Simulation summary

amorphous SiO2 with 4.1 OH/nm², reaction O-H* + Mo(MeCp)(CO)2(NO) → O-Mo(CO)2(NO)* + MeCpH (Mo(MeCp)(CO)2(NO) = dicarbonyl(methylcyclopentadienyl)(nitrosyl)molybdenum) at a full inhibitor layer of (dimethylamino)trimethylsilane (bound by SiMe3(NMe2) + H* → SiC3H9* + C2H7N; 2.8 per nm²), less one molecule per cell,, 1.45 nm² supercell, gas pressure 10 Pa / transition-state theory on rev-vdW-DF2//r2SCAN+rVV10 (remark: not checked against measurements; includes a rearrangement of the surface; one patch of a glass that a learned potential made; the slab has a lower form; with estimated vibrations) / activation energy from the local Arrhenius slope for gaseous product desorption at 250 °C: 0.63 eV / lg(k_des/s⁻¹) for gaseous product desorption, T = 250 °C: 11.5
amorphous Si3N4 with 4.3 F and 4.3 NH per nm², reaction N-H* + Hf(MeCp)2Me(OMe) → N-Hf(MeCp)2Me* + MeOH (Hf(MeCp)2Me(OMe) = methoxo(methyl)bis(methylcyclopentadienyl)hafnium), 1.16 nm² cell, gas at 10 Pa / transition-state theory on rev-vdW-DF2//r2SCAN+rVV10 (remark: not checked against measurements; its edge-sharing tetrahedra may be unusually reactive; one patch of a glass that a learned potential made; the slab has a lower form; with estimated vibrations) / activation energy from the local Arrhenius slope for gaseous product desorption at 250 °C: 0.47 eV / lg(k_des/s⁻¹) for gaseous product desorption, T = 250 °C: 11.7
amorphous HfO2 with 6.7 OH/nm², reaction O-H* + SiCl4 → O-SiCl3* + HCl, 1.19 nm² supercell, gas pressure 10 Pa / transition-state theory on optB88-vdW//r2SCAN+rVV10 (remark: not checked against measurements; one patch of a glass that a learned potential made) / activation energy from the local Arrhenius slope for gaseous product desorption at 250 °C: 0.25 eV / lg(k_des/s⁻¹) for gaseous product desorption, T = 250 °C: 12.5
clean TiN(100), reaction [C2H5S]* + Ru(EtCp)2 → EtCp* + [C2H5S]Ru(EtCp) (Ru(EtCp)2 = bis(ethylcyclopentadienyl)ruthenium) at a full inhibitor layer of diethyl sulfide (bound by Et2S → C2H5S* + C2H5*; 2.2 per nm²), 1.78 nm² supercell, gas pressure 10 Pa / transition-state theory on optB88-vdW//r2SCAN+rVV10 (remark: not checked against measurements; the separated products may be too high; with estimated vibrations) / activation energy from the local Arrhenius slope for gaseous product desorption at 250 °C: 2.01 eV / lg(k_des/s⁻¹) for gaseous product desorption, T = 250 °C: -2.0